First-principles data

Q: What does mBEEF give for TiCo4Pt in No. 216 (remark: doubtful)?
A: The net spin moment is 0.99 μB/atom.

Q: What does BEEF-vdW give for KNaPuCl6 in No. 8?
A: The net spin moment is 0.44 μB/atom.

Q: What does DFT-PBEsol give for Co4Ni in No. 71?
A: The net spin moment is 1.40 μB/atom.

Q: What does AM05 give for LaCoNb2O7Br in No. 123 (-0.75% (001) biaxial strain)?
A: The net spin moment is 0.25 μB/atom.

Q: What does DFT (LDA) give for Fe4PdPtB4 in No. 83 (collinear AFM, moments changing sign from one (001) plane to the next)?
A: The net spin moment is 0.00 μB/atom.

Task: estimate the MS1 result for RbFeF6 in No. 148.
Answer: net spin moment 0.38 μB/atom

Task: estimate the DFT-PBEsol result for Sr2Au2CoO2Se2 in No. 139.
Answer: net spin moment 0.26 μB/atom

Q: What does DFT-PBEsol give for MnIr5Al4 in No. 123?
A: The net spin moment is 0.43 μB/atom.

Task: estimate the PBEsol+SOC result for CoIrCuZn in No. 216.
Answer: net spin moment 0.52 μB/atom

Task: estimate the vdW-DF2 result for Co3Cu3Sb2 in No. 38.
Answer: net spin moment 0.34 μB/atom

Task: estimate the DFT-r2SCAN result for Pd2CoNi4 in No. 44.
Answer: net spin moment 0.82 μB/atom

Q: What does MGGAC give for ScNi2TaO6 in No. 146?
A: The net spin moment is 0.00 μB/atom.

Q: What does DFT (LDA) give for VFeCoGa in No. 216 (remark: doubtful: the smearing may have much effect on the result)?
A: The net spin moment is 0.14 μB/atom.

Task: estimate the DFT-r2SCAN result for CrPtF6 in P-31c (on the lattice of CoPtF6).
Answer: net spin moment 0.50 μB/atom

Q: What does rMGGAC give for Ba2MnNbO6 in No. 225 (collinear AFM, moments changing sign from one (001) plane to the next)?
A: The net spin moment is 0.00 μB/atom.

Q: What does vdW-DF-cx give for stannite Cu2CoSnSe4?
A: The net spin moment is 0.34 μB/atom.

Task: estimate the DFT (LDA) result for NpRh2Si2 in No. 139.
Answer: net spin moment 0.75 μB/atom

Q: What does DFT-r2SCAN give for ZrCrIr6 in No. 123?
A: The net spin moment is 0.16 μB/atom.

Task: estimate the BLYP result for ZrCoPtAl in F-43m.
Answer: net spin moment 0.38 μB/atom

Task: estimate the DFT-r2SCAN result for NbMn2Ga in No. 225.
Answer: net spin moment 1.38 μB/atom

Task: estimate the DFT-HSE06 result for VMo2TaSe8 in P3m1.
Answer: net spin moment 0.08 μB/atom

Q: What does DFT (LDA) give for CoPt5 in No. 65?
A: The net spin moment is 0.53 μB/atom.

Task: estimate the DFT-HSE06 result for CsGdO2 in No. 194.
Answer: net spin moment 1.75 μB/atom

Task: estimate the DFT-r2SCAN result for CrCu3 in No. 59 (+1% (001) biaxial strain).
Answer: net spin moment 0.00 μB/atom